| formula | space group | method | G-modulus [GPa] | elastic modulus [GPa] |
|---|---|---|---|---|
| CaCu5-type YCu5 | P6/mmm | r2SCAN | 47 | 126 |
| Cu₃AgNa₂O₆ | C2/m | r2SCAN+rVV10 | 31 | 81 |